Computed values

- silicon-I, complex formed by substitutional B and a native Si interstitial, charge 0, spin 1/2, about Cs symmetry, nucleus: Si with 1 B at 1.98 Å and 3 Si at 2.36 to 2.53 Å, part of the defect, 1.98 Å from the atom with the most spin: HSE (remark: this charge is never the stable one; the isotropic part lacks core polarization) ²⁹Si isotropic hyperfine coupling constant -28.9 MHz, anisotropic HF interaction constant b for ²⁹Si (defined by A∥ = a + 2b) -11.8 MHz